Computed values

| crystal | space group | functional | result |
|---|---|---|---|
| Ca3Mo2Si3O12 | Ia-3d | r2SCAN+U | average Bader volume of Ca 11.4 Å3; average Bader volume of Mo 12.3 Å3; average Bader volume of Si 2.9 Å3; average Bader volume of O 13.7 Å3 |
| Sc4Cu3Zn | Pmmm | DFT (r2SCAN) | average Bader volume of Sc 11.8 Å3; average Bader volume of Cu 22.8 Å3; average Bader volume of Zn 23.2 Å3 |